Computed values

RuAsSe in P2₁/c, #14
functional: r2SCAN meta-GGA
average volume per atom: 18 Å^3/atom